Computed values

Formula & System & Method & Change in the cell's outward dipole (at the transition state, from the surface before the step) [e Å] & Hirshfeld charge of the reacting F atom (at the transition state) [e] & Hirshfeld charge of the reacting H atom (at the transition state) [e] \\
\hline
slab of Si(100)-(2×1) with one NH$_{2}$ and one H bonded to every dimer, NH$_{2}$ lining one side of the row and H the other & etch step (*Si)2(*SiH)Si(NH2) + HF(g) → (*Si)(*SiH)SiF(NH2) + *SiH (HF breaking the Si-Si back bond), cell area 1.18 nm² & r2SCAN+rVV10 & 0.08 & -0.22 & 0.00 \\